Computed values

transition-state theory on r²SCAN+rVV10 predicts that (ethylcyclopentadienyl)(pyrrolyl)ruthenium adsorbed on a full inhibitor layer of acetic acid (bound by AcOH → C2H3O2* + ½ H2; 5.6 per nm²), less one molecule per cell, on clean TiN(100) surface (at a gas pressure of 10 Pa, in a 1.78 nm² simulation cell) (remark: not checked against measurements; its electronic state is in doubt; with estimated vibrations) has a log10 of the fractional coverage of physisorbed or chemisorbed intact molecules in equilibrium with the gas at 250 °C, not counting reactions of -0.5.
transition-state theory on rev-vdW-DF2//r²SCAN+rVV10 gives tricarbonyl(trimethylenemethane)ruthenium adsorbed on a full inhibitor layer of aniline (bound by aniline → C6H6N* + ½ H2; 4.0 per nm²) on ruthenium (0001) surface with an ordered (2×2) oxygen adlayer in hcp hollows at 1/4 monolayer coverage (at a gas pressure of 10 Pa, in a 1.76 nm² simulation cell) (remark: not checked against measurements; with estimated vibrations) a log10 of the fractional coverage of physisorbed or chemisorbed intact molecules in equilibrium with the gas at 250 °C, not counting reactions of -10.9.
transition-state theory on HSE06-D3(BJ)//r²SCAN+rVV10 gives MoF6 adsorbed on m-HfO2(-111) with surface chlorine in both bridging (6.9 nm⁻²) and terminal (2.3 nm⁻²) positions (at a gas pressure of 10 Pa, in a 1.31 nm² simulation cell) (remark: not checked against measurements; includes the strain of a crowded layer) a log10 of the fractional coverage of physisorbed or chemisorbed intact molecules in equilibrium with the gas at 250 °C, not counting reactions of -8.2.
transition-state theory on r²SCAN+rVV10 gives bis(ethylcyclopentadienyl)ruthenium adsorbed on a full inhibitor layer of octylphosphonic acid (bound by OctPO3H2 + OH* → PC8H18O3* + H2O; 4.1 per nm²) on a-SiO2 with a surface OH coverage of 4.1 per nm² (at a gas pressure of 10 Pa, in a 1.45 nm² simulation cell) (remark: not checked against measurements; one patch of a glass that a learned potential made; the slab has a lower form; with estimated vibrations) a log10 of the fractional coverage of physisorbed or chemisorbed intact molecules in equilibrium with the gas at 250 °C, not counting reactions of -9.2.